- K2 Te3 (space group Pnma, no. 62): r2SCAN+rVV10 with independent particles and HSE06's gap spread in the absorption edge across light polarizations 0.08 eV, independent-particle electronic dielectric constant 8.61, maximum theoretical power conversion efficiency (PCE) of a solar absorber layer 500 nm thick 17.9 %, abs. coeff. (589 nm) 28.17 per μm